crystal & case & method & remark & result \\
\hline
OSG network (SiCOH) of composition Si30C10O55H30 with a third as many CH3 groups as silicon atoms & one H2 molecule, at the bottleneck of one simulation cell, in a ring of 13 Si and 13 O, centered 1.55 Å from the nearest atom of the unperturbed glass, shortest contact H–H 2.10 Å & rev-vdW-DF2 on r²SCAN+rVV10 geometries & not checked against measurements; the glass is a bond-switching model & permeation energy barrier ΔE_perm (top of the easiest pathway through the glass, with the free gas as zero) 0.26 eV; ETS − E_min for diffusion (TS: highest point of the easiest path through the glass, min: lowest-energy site) 0.38 eV \\
Si3N4 glass & one Ne atom, single-cell bottleneck in a ring containing 5 silicon and 5 nitrogen atoms, center-to-nearest-atom distance 1.18 Å in the pristine glass, closest approach 2.20 Å between Ne and N & PBE0-D3(BJ) on r²SCAN+rVV10 geometries & not checked against measurements; a learned potential made the glass; bonds of the glass change & permeation energy barrier ΔE_perm (top of the easiest pathway through the glass, with the free gas as zero) 4.49 eV; ETS − E_min for diffusion (TS: highest point of the easiest path through the glass, min: lowest-energy site) 4.10 eV \\
hydrogenated amorphous SiC with 42 atomic percent hydrogen (simulated as Si40C44H60) & one CO molecule, single-cell bottleneck, center-to-nearest-atom distance 1.62 Å in the pristine glass, closest approach 2.02 Å between O and H & r²SCAN on r²SCAN+rVV10 geometries & not checked against measurements; the glass is a bond-switching model; for the intact gas, which may also react with the glass & permeation energy barrier ΔE_perm (top of the easiest pathway through the glass, with the free gas as zero) 1.24 eV; ETS − E_min for diffusion (TS: highest point of the easiest path through the glass, min: lowest-energy site) 1.06 eV \\
hydrogenated amorphous silicon carbonitride (SiCN:H) with 21% H (modelled as Si46N32C26H28) & one HF molecule, at one cell's bottleneck, in a ring of 9 Si, 4 C and 5 N atoms, centred 1.35 Å from the nearest atom of the undisturbed glass, closest contact H to H 1.80 Å & r²SCAN on r²SCAN+rVV10 geometries & not checked against measurements; the glass is a bond-switching model; for the intact gas, which may also react with the glass & permeation energy barrier ΔE_perm (top of the easiest pathway through the glass, with the free gas as zero) 1.05 eV; ETS − E_min for diffusion (TS: highest point of the easiest path through the glass, min: lowest-energy site) 1.65 eV \\
SiOCN glass (H atomic fraction 11%, model stoichiometry Si40O40N18C10H14) & one Kr atom & r²SCAN+rVV10 & not checked against measurements; the glass is a bond-switching model & median activation energy of permeability for 5 model cells (peak of the lowest-barrier path across the glass, gas-phase reference) 1.52 eV; ZPE-corrected permeation barrier (highest point on the lowest-barrier path through the glass, relative to the free gas, median of 5 cells) 1.54 eV; diffusion energy barrier ΔE_diff (top of the easiest pathway through the glass, with the lowest-energy site as zero), median value for 5 cells 1.86 eV; E_top − E_site for diffusion, ZPE included (highest point of the easiest path through the glass above the lowest-energy site, 5-cell median) 1.87 eV \\
normal-density SiO2 continuous random network generated by bond switching & one CO2 molecule, single-cell bottleneck in a ring containing 7 silicon and 7 oxygen atoms, center-to-nearest-atom distance 2.42 Å in the pristine glass, closest approach 2.55 Å between C and O & r²SCAN on r²SCAN+rVV10 geometries & not checked against measurements; the glass is a bond-switching model & permeation energy barrier ΔE_perm (top of the easiest pathway through the glass, with the free gas as zero) 0.92 eV; ETS − E_min for diffusion (TS: highest point of the easiest path through the glass, min: lowest-energy site) 1.13 eV \\
amorphous SiBCN with 8% H (modelled as Si28B24N54C8H10) & one Ne atom, at one cell's bottleneck, in a ring of 8 Si, 3 B and 11 N atoms, centred 1.97 Å from the nearest atom of the undisturbed glass, closest contact Ne to H 2.06 Å & r²SCAN+rVV10 & not checked against measurements; the glass is a bond-switching model & permeation energy barrier ΔE_perm (top of the easiest pathway through the glass, with the free gas as zero) 0.37 eV; ETS − E_min for diffusion (TS: highest point of the easiest path through the glass, min: lowest-energy site) 0.55 eV; zero-point energy correction to the permeation barrier 0.03 eV \\
Si4O5N2 glass & one CO molecule, diffusion bottleneck of a single cell, in an Si6N1O5 ring, centered 1.98 Å from the closest atom of the guest-free glass, closest contact d(C–O) = 2.39 Å & r²SCAN+rVV10 & not checked against measurements; a learned potential made the glass; for the intact gas, which may also react with the glass & permeation energy barrier ΔE_perm (top of the easiest pathway through the glass, with the free gas as zero) 1.54 eV; zero-point energy correction to the permeation barrier 0.07 eV \\
Si32P4O74 supercell representing PSG with Si/P = 8 & one NO molecule & rev-vdW-DF2 on r²SCAN+rVV10 geometries & not checked against measurements; the glass is a bond-switching model; the search can miss sites where the gas takes an electron or reacts & median activation energy of permeability for 5 model cells (peak of the lowest-barrier path across the glass, gas-phase reference) 0.74 eV; diffusion energy barrier ΔE_diff (top of the easiest pathway through the glass, with the lowest-energy site as zero), median value for 5 cells 1.05 eV \\
Si2N2O glass & one triplet O2 molecule, at one cell's bottleneck, in a ring of 6 Si, 5 N and 1 O atoms, centred 1.85 Å from the nearest atom of the undisturbed glass, closest contact O to N 2.36 Å & PBE0-D3(BJ) on r²SCAN+rVV10 geometries & not checked against measurements; a learned potential made the glass; the search can miss sites where the gas takes an electron or reacts; for the intact gas, which may also react with the glass & permeation energy barrier ΔE_perm (top of the easiest pathway through the glass, with the free gas as zero) 3.13 eV; ETS − E_min for diffusion (TS: highest point of the easiest path through the glass, min: lowest-energy site) 2.50 eV \\
HfSiO4 glass & one H2O molecule, single-cell bottleneck in a ring containing 7 silicon and 7 oxygen atoms, center-to-nearest-atom distance 2.25 Å in the pristine glass, closest approach 2.01 Å between H and O & r²SCAN on r²SCAN+rVV10 geometries & not checked against measurements; a learned potential made the glass; for the intact gas, which may also react with the glass; one of the path's saddles is unconfirmed, so the barrier may be too low; a lower path may be missing & permeation energy barrier ΔE_perm (top of the easiest pathway through the glass, with the free gas as zero) 0.22 eV; ETS − E_min for diffusion (TS: highest point of the easiest path through the glass, min: lowest-energy site) 1.35 eV \\
borosilicate glass with four B to 15 Si (modelled as Si30B8O72) & one H2 molecule & PBE0-D3(BJ) on r²SCAN+rVV10 geometries & not checked against measurements; the glass is a bond-switching model; in some cells one of the path's saddles is unconfirmed, so the barrier may be too low & median activation energy of permeability for 5 model cells (peak of the lowest-barrier path across the glass, gas-phase reference) 0.34 eV; diffusion energy barrier ΔE_diff (top of the easiest pathway through the glass, with the lowest-energy site as zero), median value for 5 cells 0.49 eV \\
amorphous TiSi2O6 & one H2 molecule, at one cell's bottleneck, in a ring of 3 Ti, 3 Si and 6 O atoms, centred 2.16 Å from the nearest atom of the undisturbed glass, closest contact H to O 2.19 Å & PBE0-D3(BJ) on r²SCAN+rVV10 geometries & not checked against measurements; a learned potential made the glass & permeation energy barrier ΔE_perm (top of the easiest pathway through the glass, with the free gas as zero) 0.39 eV; ETS − E_min for diffusion (TS: highest point of the easiest path through the glass, min: lowest-energy site) 0.57 eV \\
fluorosilicate glass (SiOF) with 7 atomic percent fluorine (model composition Si36F8O68) & one Ar atom, at the migration bottleneck of one model cell, inside a ring containing 8 Si and 8 O, centre 1.76 Å from the nearest atom of the guest-free glass, minimum guest–host distance 2.62 Å (Ar–F) & PBE0-D3(BJ) on r²SCAN+rVV10 geometries & not checked against measurements; the glass is a bond-switching model & permeation energy barrier ΔE_perm (top of the easiest pathway through the glass, with the free gas as zero) 1.07 eV; ETS − E_min for diffusion (TS: highest point of the easiest path through the glass, min: lowest-energy site) 1.28 eV \\
hydrogenated amorphous carbon (a-C:H) with 36% H (modelled as C96H54) & one Xe atom, at one cell's bottleneck, in a ring of 15 C atoms, centred 0.39 Å from the nearest atom of the undisturbed glass, closest contact Xe to C 2.04 Å & PBE0-D3(BJ) on r²SCAN+rVV10 geometries & not checked against measurements; the glass is a bond-switching model; the gas is partly an ion, which semilocal DFT favours & permeation energy barrier ΔE_perm (top of the easiest pathway through the glass, with the free gas as zero) 9.05 eV; ETS − E_min for diffusion (TS: highest point of the easiest path through the glass, min: lowest-energy site) 9.43 eV \\
hydrogenated amorphous silicon nitride (SiN:H) with 20% H (modelled as Si44N62H26) & one Kr atom, at one cell's bottleneck, in a ring of 6 Si and 6 N atoms, centred 0.92 Å from the nearest atom of the undisturbed glass, closest contact Kr to H 2.26 Å & rev-vdW-DF2 on r²SCAN+rVV10 geometries & not checked against measurements; the glass is a bond-switching model & permeation energy barrier ΔE_perm (top of the easiest pathway through the glass, with the free gas as zero) 5.10 eV; ETS − E_min for diffusion (TS: highest point of the easiest path through the glass, min: lowest-energy site) 5.49 eV \\